Simulation summary

polar Pca2₁ Hf0.5Zr0.5O2 containing Mg on 6.25% of cation sites together with compensating O-site vacancies on 3.12% of O sites, Hf15Zr15Mg2O62 SQS (one configuration), (001) film strained biaxially by -2%, collective polarization reversal, o-t-o path by r²SCAN+rVV10 (remark: not checked against measurements) → energy barrier for polarization reversal 31.4 meV per formula unit, total energy change on polarization reversal with the dopant configuration frozen 11.5 meV per formula unit, P_sp (half the switching charge along c) 49.3 μC/cm2
polar Pca2₁ Hf0.5Zr0.5O2 containing Ca on 6.25% of cation sites together with compensating O-site vacancies on 3.12% of O sites, (111) thin film, -2% epitaxial strain, one Hf15Zr15Ca2O62 SQS supercell, lowest unconstrained path found for ferroelectric switching of 32 f.u. by r²SCAN (remark: not checked against measurements) → energy barrier for polarization reversal 21.5 meV per formula unit
polar Pca2₁ Hf0.75Zr0.25O2 containing Mg on 3.12% of cation sites together with compensating O-site vacancies on 1.56% of O sites, 0 GPa, one Hf23Zr8MgO63 quasirandom supercell, spatially uniform +P to −P switching, tetragonal pathway by r²SCAN+rVV10 (remark: not checked against measurements) → energy barrier for polarization reversal 57.7 meV per formula unit, total energy change on polarization reversal with the dopant configuration frozen 9.2 meV per formula unit, P_sp (half the switching charge along c) 50.1 μC/cm2
wz-AlN:Zn,Zr with 16.7% Zn and 16.7% Zr as percentages of all cation sites, film orientation (0001), biaxial strain +1%, one Al32Zn8Zr8N48 SQS, switching path: uniform, via layered hexagonal by r²SCAN (remark: not checked against measurements) → energy barrier for polarization reversal 260.5 meV per formula unit, total energy change on polarization reversal with the dopant configuration frozen -7.6 meV per formula unit, P_sp (half the switching charge along c) 113.5 μC/cm2
wz-AlN:Ga,La with 16.7% Ga and 16.7% La as percentages of all cation sites, zero pressure, single Al32Ga8La8N48 SQS realization, uniform (no nucleation or domain walls) switching through the layered hexagonal structure by GGA-PBEsol (remark: not checked against measurements) → energy barrier for polarization reversal 293.9 meV per formula unit, total energy change on polarization reversal with the dopant configuration frozen 5.0 meV per formula unit, P_sp (half the switching charge along c) 120.8 μC/cm2
polar orthorhombic Hf0.5Zr0.5O2 (space group Pca2_1) with 6.25% of the cations replaced by La and 3.12% by W, σ = 0, one Zr15Hf14La2WO64 SQS supercell, coherent polarization reversal with polar/spacer layer exchange by LDA (remark: not checked against measurements) → energy barrier for polarization reversal 35.5 meV per formula unit, total energy change on polarization reversal with the dopant configuration frozen 1.4 meV per formula unit, P_sp (half the switching charge along c) 54.2 μC/cm2
wz-GaN:Zn,Si with 8.33% Zn and 8.33% Si as percentages of all cation sites, film orientation (0001), biaxial strain 0%, one Ga40Zn4Si4N48 SQS, switching path: uniform, via layered hexagonal by LDA (remark: not checked against measurements) → energy barrier for polarization reversal 547.8 meV per formula unit, total energy change on polarization reversal with the dopant configuration frozen 0.6 meV per formula unit, P_sp (half the switching charge along c) 138.1 μC/cm2
wz-GaN:Ca,Ge with 25% Ca and 25% Ge as percentages of all cation sites, zero pressure, single Ga24Ca12Ge12N48 SQS realization, uniform (no nucleation or domain walls) switching through the layered hexagonal structure by r²SCAN (remark: not checked against measurements) → energy barrier for polarization reversal 348.4 meV per formula unit, total energy change on polarization reversal with the dopant configuration frozen 8.9 meV per formula unit, P_sp (half the switching charge along c) 118.0 μC/cm2
polar Pca2₁ Hf0.5Zr0.5O2 containing Ba on 3.12% of cation sites together with compensating O-site vacancies on 1.56% of O sites, (001) thin film, 0% epitaxial strain, one Zr16Hf15BaO63 SQS supercell, lowest unconstrained path found for ferroelectric switching of 32 f.u. by HSE06 on r²SCAN+rVV10 geometries (remark: not checked against measurements; the path passes a structure below both polar states) → energy barrier for polarization reversal 25.7 meV per formula unit
o-HfO2 (Pca21) with 12.5 cation % Y filled layer by layer into adjacent cation planes stacked along [001] and compensating vacancies at 3.12% of the O positions, stress-free Hf28Y4O62 supercell, uniform polarization switching through the Pbcm phase, oxygen passing through the cation planes by r²SCAN (remark: not checked against measurements; a more distorted form of the stress-free polar phase is lower; includes an atom's hop to another site) → energy barrier for polarization reversal 182.8 meV per formula unit, total energy change on polarization reversal with the dopant configuration frozen 20.8 meV per formula unit, P_sp (half the switching charge along c) 72.2 μC/cm2
polar orthorhombic Hf0.5Zr0.5O2 (space group Pca2_1) with 9.38% of the cations replaced by Sc and 9.38% by V, fully relaxed, one Hf13Zr13Sc3V3O64 SQS, lowest unconstrained polarization switching pathway found for 32 f.u. by HSE06 on r²SCAN+rVV10 geometries (remark: not checked against measurements) → energy barrier for polarization reversal 7.6 meV per formula unit
wz-GaN:Zn,Sn with 25% Zn and 25% Sn as percentages of all cation sites, fully relaxed, one Ga24Zn12Sn12N48 SQS, lowest unconstrained polarization switching pathway found for 48 f.u. by r²SCAN+rVV10 (remark: not checked against measurements) → energy barrier for polarization reversal 105.2 meV per formula unit
polar Pca2₁ HfO2 containing Ba on 6.25% of cation sites together with compensating O-site vacancies on 3.12% of O sites, (001) thin film, in-plane biaxial strain -2%, one Hf30Ba2O62 quasirandom supercell, homogeneous ferroelectric switching along the Pbcm path in which O²⁻ penetrates the cation planes by r²SCAN+rVV10 (remark: not checked against measurements) → energy barrier for polarization reversal 127.4 meV per formula unit, total energy change on polarization reversal with the dopant configuration frozen 0.0 meV per formula unit, P_sp (half the switching charge along c) 59.2 μC/cm2
wz-AlN:Ca,Si with 16.7% Ca and 16.7% Si as percentages of all cation sites, film orientation (0001), biaxial strain +1%, one Al32Ca8Si8N48 SQS, switching path: uniform, via layered hexagonal by HSE06 on r²SCAN+rVV10 geometries (remark: not checked against measurements) → energy barrier for polarization reversal 425.6 meV per formula unit
Hf0.5Zr0.5O2 (Pca2₁) doped with Ce at 12.5% of the cation sublattice, Hf14Zr14Ce4O64 SQS (one configuration), (001) film strained biaxially by 0%, collective polarization reversal, o-t-o path by GGA-PBEsol (remark: not checked against measurements) → energy barrier for polarization reversal 38.3 meV per formula unit, total energy change on polarization reversal with the dopant configuration frozen 3.5 meV per formula unit, P_sp (half the switching charge along c) 48.3 μC/cm2
wz-Al0.75Sc0.25N:Mg,Hf with 2.08% Mg and 2.08% Hf as percentages of all cation sites, zero pressure, single Al34Sc12HfMgN48 SQS realization, uniform (no nucleation or domain walls) switching through the layered hexagonal structure by GGA-PBEsol (remark: not checked against measurements) → energy barrier for polarization reversal 75.6 meV per formula unit, total energy change on polarization reversal with the dopant configuration frozen 6.2 meV per formula unit, P_sp (half the switching charge along c) 113.5 μC/cm2
polar orthorhombic HfO2 (space group Pca2_1) with 6.25% of the cations replaced by La and 6.25% by Nb, (001) thin film, +2% epitaxial strain, one Hf28La2Nb2O64 SQS supercell, lowest unconstrained path found for ferroelectric switching of 32 f.u. by GGA-PBEsol (remark: not checked against measurements; the path passes a structure below both polar states) → energy barrier for polarization reversal 7.6 meV per formula unit
vacancy-compensated 12.5 cation% Al-doped ZrO2 in the polar Pca21 structure (3.12% of O sites vacant, dopants grouped on neighbouring cation sites), uniform P → −P switching, polar ↔ spacer layer conversion, unstressed Zr28Al4O62 cell by HSE06 on r²SCAN+rVV10 geometries (remark: not checked against measurements) → energy barrier for polarization reversal 26.0 meV per formula unit
wurtzite ZnS with Mg on 8.33% of the cation sites, stress-free, one quasi-random Zn44Mg4S48 cell, lowest unconstrained path found for polarization reversal in 48 formula units by GGA-PBEsol (remark: not checked against measurements) → energy barrier for polarization reversal 76.1 meV per formula unit
polar Pca2₁ HfO2 containing Al on 12.5% of cation sites together with compensating O-site vacancies on 3.12% of O sites, (111) thin film, in-plane biaxial strain -2%, one Hf28Al4O62 quasirandom supercell, homogeneous ferroelectric switching along the polar/spacer layer-exchange path by HSE06 on r²SCAN+rVV10 geometries (remark: not checked against measurements; a more distorted form of the stress-free polar phase is lower; probably an upper bound) → energy barrier for polarization reversal 5.6 meV per formula unit
wurtzite Al0.75Sc0.25N with Zr on 6.25% of the cation sites and compensating vacancies on 2.08% of the cation sites, (0001) film at +1% biaxial strain, one quasi-random Al32Sc12Zr3N48 cell, lowest unconstrained path found for polarization reversal in 48 formula units by r²SCAN (remark: not checked against measurements) → energy barrier for polarization reversal 46.1 meV per formula unit
wurtzite-type AlN substituted with magnesium on 18.8% of the cation sites and compensating nitrogen vacancies on 6.25% of the nitrogen sites, zero pressure, single Al39Mg9N45 SQS realization, uniform (no nucleation or domain walls) switching through the layered hexagonal structure by HSE06 on r²SCAN+rVV10 geometries (remark: not checked against measurements) → energy barrier for polarization reversal 101.1 meV per formula unit
polar orthorhombic (Pca21) Hf0.5Zr0.5O2 with Ti on 12.5% of the cation sites, (111) film at +2% biaxial strain, one quasi-random Hf14Zr14Ti4O64 cell, lowest unconstrained path found for polarization reversal in 32 formula units by LDA (remark: not checked against measurements) → energy barrier for polarization reversal 27.9 meV per formula unit
N,Cl-codoped polar orthorhombic ZrO2 (Pca2_1) with N on 1.56% and Cl on 1.56% of the anion sites, uniform P → −P switching, polar ↔ spacer layer conversion, unstressed Zr32O62NCl cell by r²SCAN+rVV10 (remark: not checked against measurements; the band's highest image may be no saddle; another path to the same state is lower) → energy barrier for polarization reversal 98.2 meV per formula unit